Bi and V on each other's sites in tetragonal scheelite BiVO4 (charge: 0) was studied in r²SCAN (remark: ends as another defect, in which an exchanged atom lies far from the site that it was given), where its energy to exchange two nearby atoms equals 2.56 eV.

Within r²SCAN, Ir and Sr on each other's sites in Ir1 O6 Sr4 [R-3c] (charge: 0) is found to have an energy to exchange two nearby atoms of 2.81 eV.

Within r²SCAN, Ga and Ge on each other's sites in Ga3 Ge2 O14 Sb1 Sr3 [P321] (charge: 0) is found to have an energy to exchange two nearby atoms of 0.80 eV.

Cd and Zn on each other's sites in Cd1 S1 Te4 Zn4 [Imm2] (charge: 0) was studied in r2SCAN+rVV10, where its energy to exchange two nearby atoms equals 0.14 eV.

Within r²SCAN, Ag and Si on each other's sites in Ag6 O8 S1 Si1 [I41/amd] (charge: 0) is found to have an energy to exchange two nearby atoms of 6.11 eV.

Ge and Y on each other's sites in Ge3 S14 Y6 [P3] (charge: 0) was studied in r²SCAN, where its energy to exchange two nearby atoms equals 0.35 eV.

Cu and Y on each other's sites in 3R-YCuO2 (charge: 0) was studied in r²SCAN (remark: ends as another defect, in which an exchanged atom lies far from the site that it was given), where its energy to exchange two nearby atoms equals 3.06 eV.

Within r²SCAN, S and Se on each other's sites in S1 Sc2 Se2 [C2/m] (charge: 0) is found to have an energy to exchange two nearby atoms of 0.03 eV.

As and Co on each other's sites in CoAs2O6 [P-31m] (charge: 0) was studied in r2SCAN+U, where its energy to exchange two nearby atoms equals 4.30 eV.

F and O on each other's sites in Cs1 F2 O2 P1 [Pnma] (charge: 0) was studied in r²SCAN, where its energy to exchange two nearby atoms equals 0.12 eV.

Within r2SCAN+U, Ir and Ni on each other's sites in Sr2NiIrO6 [P21/c] (charge: 0) is found to have an energy to exchange two nearby atoms of 2.84 eV.

In and Pd on each other's sites in In4 Pd2 Y5 [Pbam] (charge: 0) was studied in r²SCAN, where its energy to exchange two nearby atoms equals 1.21 eV.

Hf and Zr on each other's sites in Cu6 Hf2 Zr1 [P6/mmm] (charge: 0) was studied in r²SCAN, where its energy to exchange two nearby atoms equals 0.00 eV.

B and Ni on each other's sites in B1 Ni3 [Pnma] (charge: 0) was studied in r²SCAN, where its energy to exchange two nearby atoms equals 2.95 eV.

Hf and Si on each other's sites in Ba1 Hf1 O9 Si3 [P-6c2] (charge: 0) was studied in r²SCAN, where its energy to exchange two nearby atoms equals 3.14 eV.

Within r²SCAN, Ca and Zn on each other's sites in CaZn2As2 [P-3m1] (charge: 0) is found to have an energy to exchange two nearby atoms of 2.69 eV.